{"formula": "wurtzite boron phosphide", "sg": "P6_3mc", "case": "(10-10) facet, thickness t = 8.3 Å", "xc": "DFT (LDA)", "remark": "doubtful: it includes the strain energy of another functional's geometry", "surface energy γ [J/m2]": 1.74}
{"formula": "monoclinic Fe2Ni3Al5", "sg": "C2/m", "case": "(010) facet, thickness t = 7.9 Å", "xc": "DFT (PBE)", "remark": "doubtful: it includes the strain energy of another functional's geometry", "surface energy γ [J/m2]": 1.97}